DFT results

According to r²SCAN+rVV10, the reaction acetone → C3H5O* + H* (by C-H scission) on bare Mo(110) (1.12 nm² cell) (remark: not checked against measurements) has a reaction energy (from the separated reactants to the adsorbed products, with the surface annealed) of -2.79 eV.
At the rev-vdW-DF2//r²SCAN+rVV10 level, the reaction OctSH → C8H17S* + H* (by S-H scission; OctSH = 1-octanethiol) on bare Ru(0001) (1.57 nm² cell) (remark: not checked against measurements) shows a reaction energy (from the separated reactants to the adsorbed products, with the surface annealed) of -3.48 eV.